Simulation summary

## ScTi2Zn6 in P6/mmm, #191
r2SCAN meta-GGA results
colour CIELAB (L*): 77
colour CIELAB (a*): -2
colour CIELAB (b*): 2
colour CIELAB (C*): 3